First-principles data

According to DFT-r2SCAN, Cu6BiAsTe8 (space group Amm2) has a mean nearest-neighbour (NN) distance of bismuth for a coordination number of 4 of 2.925 Å.
According to DFT-HSE06, Ir2BiAsS2 (space group P21) has a mean nearest-neighbour (NN) distance of bismuth for a coordination number of 4 of 2.598 Å and a mean nearest-neighbour (NN) distance of arsenic for a coordination number of 4 of 2.457 Å.
At the DFT-r2SCAN level, Ag2Cu4BiAsSe8 (space group Amm2) shows a mean nearest-neighbour (NN) distance of bismuth for a coordination number of 4 of 2.698 Å.
According to DFT-r2SCAN, InGa3AsBiSb2 (space group Fmm2) has a mean nearest-neighbour (NN) distance of bismuth for a coordination number of 4 of 2.747 Å.
According to DFT-r2SCAN, Ag2In4BiSbTe4 (space group C222) has a mean nearest-neighbour (NN) distance of bismuth for a coordination number of 4 of 2.884 Å.